Calculated properties

Within HSE, a La-on-Ba substitution (La_{Ba}) in BaCu2O2 in I4_1/amd (remark: further charges may be stable) is found to have a (+/0) defect level above the top of the valence band of 2.56 eV and a (+/0) defect level below the bottom of the conduction band of 0.02 eV.
Al on Zn's site in YZnPO in R-3m was studied in HSE, where its (+/0) defect level above the top of the valence band equals 1.85 eV, its (+/0) defect level below the bottom of the conduction band equals 0.19 eV, its (0/-) defect level above the top of the valence band equals 1.87 eV and its (0/-) defect level below the bottom of the conduction band equals 0.17 eV.
A Sr interstitial (Sr_{i}) in Ba2SrSeO6 in Fm-3m was studied in HSE (remark: further charges may be stable), where its (2+/0) defect level above the top of the valence band equals 2.59 eV and its (2+/0) defect level below the bottom of the conduction band equals 1.98 eV.
A Sn-on-Ga substitution (Sn_{Ga}) in Rh2O3(II)-type Ga2O3 was studied in HSE, where its (+/0) defect level above the top of the valence band equals 4.28 eV and its (+/0) defect level below the bottom of the conduction band equals 0.01 eV. When Ga2O3 (β, C2/m) is measured, the defect level below the conduction band is 10 meV (for Sn, donor, activation energy).
A H interstitial (H_{i}) in In2Te2Se in Cc was studied in HSE, where its (+/-) defect level above the top of the valence band equals 1.46 eV and its (+/-) defect level below the bottom of the conduction band equals 0.22 eV.
A H interstitial (H_{i}) in cubic BaSnO3 in Pm-3m was studied in DD-RSH-CAM, where its (+/0) defect level above the top of the valence band equals 3.70 eV and its (+/0) defect level below the bottom of the conduction band equals 0.00 eV.
Within r²SCAN with HSE06 band edges, a P-on-Si substitution (P_{Si}) in ordered ZnSiSb0.5As1.5 in C2 is found to have a (+/0) defect level above the top of the valence band of 0.98 eV, a (+/0) defect level below the bottom of the conduction band of 0.40 eV, a (0/-) defect level above the top of the valence band of 1.28 eV and a (0/-) defect level below the bottom of the conduction band of 0.10 eV.
Within r²SCAN with HSE06 band edges, a Si interstitial (Si_{i}) in parawollastonite (CaSiO3) in P2_1/c is found to have a (4+/2+) defect level above the top of the valence band of 2.54 eV, a (4+/2+) defect level below the bottom of the conduction band of 4.17 eV, a (2+/0) defect level above the top of the valence band of 4.63 eV, a (2+/0) defect level below the bottom of the conduction band of 2.07 eV, a (0/-) defect level above the top of the valence band of 4.91 eV and a (0/-) defect level below the bottom of the conduction band of 1.80 eV.